Computed values

Ta3Sn in Pm-3n, Bi substituting for Ta, 1 in 24 / r2SCAN+SOC / D(E) averaged from about 0.4 eV below to about 0.4 eV above E_F 0.709 states/eV per atom